At the PET-OMat-S (machine-learned potential) level, In4 Pd3 Sn1 (P4mm) (remark: doubtful: it includes the strain energy of another functional's geometry) shows a heat of formation of -0.32 eV atom⁻¹.
At the DFT-PBE level, Ag1 Mo1 (Cmmm) shows a heat of formation of 0.50 eV atom⁻¹.
At the DFT (LDA) level, Ag3 C1 Hf1 (Pm-3m) shows a heat of formation of 0.88 eV atom⁻¹.
At the PBE+D3(BJ) level, ordered Sb₂Se₀.₅Te₂.₅ (R-3m) shows a heat of formation of -0.16 eV atom⁻¹.
According to DFT-PBEsol, Sr2AgInO4 (P4/mmm) (remark: doubtful: it includes the strain energy of another functional's geometry) has a heat of formation of -1.85 eV atom⁻¹.
According to DFT-r2SCAN, Na2KAlF6 (Fm-3m) (remark: doubtful: it includes the strain energy of another functional's geometry) has a heat of formation of -3.21 eV atom⁻¹.
At the DFT-PBEsol level, CdZnCl4 (I-4) shows a heat of formation of -1.13 eV atom⁻¹.
At the optB88-vdW level, o-HfO₂ (Pca2₁) shows a heat of formation of -3.95 eV atom⁻¹. Experiment gives HfO2 (phase not stated) a formation enthalpy of -271 kcal/mol (298 K).
According to DFT-PBEsol, O6 Pb2 Sc1 Ta1 (P4/mmm) (started as P4/mmm) has a heat of formation of -2.37 eV atom⁻¹.
At the DFT (LDA) level, H2 Na2 Pd1 (I4/mmm) (remark: doubtful: it includes the strain energy of another functional's geometry) shows a heat of formation of -0.32 eV atom⁻¹.
According to PW91, Cr1 Cs4 F12 Pt1 (R-3m) (remark: doubtful: it includes the strain energy of another functional's geometry) has a heat of formation of -2.51 eV atom⁻¹.
According to SCAN, I4 La1 Na1 (Pmc2₁) (remark: doubtful: it includes the strain energy of another functional's geometry) has a heat of formation of -1.75 eV atom⁻¹.
At the DFT-PBEsol level, As1 Pd1 Pt1 Sb1 (P3m1) shows a heat of formation of -0.35 eV atom⁻¹.
According to MACE-MPA-0 (machine-learned potential), ordered Ta₀.₅Nb₀.₅P (C2/m) has a heat of formation of -0.62 eV atom⁻¹.
According to BLYP, ordered Cd₀.₂Hg₀.₈S (R3m) has a heat of formation of -0.41 eV atom⁻¹.
At the RPBE level, Pb1 Si6 Sn1 (R3m) shows a heat of formation of 0.22 eV atom⁻¹.